1. amorphous indium gallium zinc oxide with an atomic ratio of In:Ga:Zn = 1:1:4, In atom (with a share of the trapped electrons; neighbours O at 2.10, 2.12, 2.13, 2.28 and 2.44 Å; nearest metal In at 3.20 Å; 2.17 Å from the defect) at an O vacancy (charge 0; the missing O was bonded to 2 In and 2 Zn; nearest metals In at 1.8 Å, In at 2.2 Å, Zn at 2.4 Å, Zn at 3.0 Å and Zn at 3.4 Å): r2SCAN ΔSCF (remark: not checked against measurements; a learned potential made the glass; it may ionize in a larger cell) core-level In 3d binding-energy shift (relative to its element's mean in the defect-free film) -0.37 eV
2. rhombohedral ordered PbZr0.5Ti0.5O3 (R3m, rhombohedral), molybdenum substitutional on lead (Mo_Pb), Wyckoff 3a site, 9-fold coordinated by O, mean neighbour distance 2.77 Å: r2SCAN Bader charge of the Mo atom (defect charge -3) 0.71 e, Bader charge of the Mo atom (defect charge -4) 0.58 e
3. interstitial O at the metastable form of the coincidence interface of RuAl(110) with O-terminated α-quartz SiO2(0001), one solute atom per 1.26 nm², matched at 10:6 surface cells, rotated by 0°, SiO2 strained by 1.1% and -1%: r2SCAN (remark: not checked against measurements; an idealized interface, with no sites tried inside the SiO2; the partner has distorted; the clean interface may be only metastable; may not be fully relaxed; the host has moments that may be an artifact; the interface was relaxed in a higher electronic state; the conductor would break within itself first; the fracture surfaces are metastable; the bare oxygen-rich face may have a lower form) free-surface segregation energy from an interstitial site in bulk RuAl (negative if bound) (solute on the RuAl fracture surface) -3.68 eV
4. gas-phase dissociative ionization e⁻ + SiH3(iBu) → SiH2(iBu)⁺ + H + 2 e⁻: ωB97M-V//ωB97X-D3(BJ) (remark: not checked against measurements) thermochemical threshold energy at 0 K 10.58 eV
5. rhombohedral perovskite LaAlO3, ruthenium substitutional on aluminum (Ru_Al): DD-RSH-CAM emission width at 300 K (hole capture at charge 0) 0.70 eV
6. amorphous indium gallium zinc oxide with an atomic ratio of In:Ga:Zn = 2:1:2, O atom (neighbours Zn at 2.00 Å (which has 4 O), Zn at 2.02 Å (4 O), In at 2.18 Å (5 O), In at 2.25 Å (6 O); 2.7 Å from the defect) at an O vacancy (charge 0; the missing O was bonded to 2 Ga and 1 Zn; nearest metals Ga at 1.4 Å, Ga at 1.7 Å, Zn at 2.0 Å, Zn at 3.0 Å and In at 3.2 Å): LAK with a full core hole on r2SCAN geometries (remark: such values missed their lab check; a learned potential made the glass) shift of the onset of the O K-edge absorption (relative to the same atom without the defect) 0.03 eV, shift of the centroid of the O K-edge absorption (relative to the same atom without the defect) -0.12 eV
7. gas-phase reaction WOCl4(py) → WOCl4 + pyridine, py: pyridine: PBE0-D3(BJ) (remark: this method missed its lab check) bond dissociation enthalpy at 298 K 93.6 kJ/mol, reaction entropy at 298 K and 1 bar 172 J/(mol K)
8. HfZrO4 (Pc), Ti on Hf's site, polar orthorhombic phase, Hf and Zr in alternate (001) planes, charge +2, spin 1, about C1 symmetry, nucleus: Zr with 7 O at 2.10 to 2.23 Å, 2.19 Å from the atom with the most spin: DD-PBE0 on HSE06 geometries (remark: hardly checked against measurements for such a metal; a lower, rearranged state exists; the isotropic part lacks core polarization) axial ⁹¹Zr hyperfine coupling b (A∥ = a + 2b) 0.25 MHz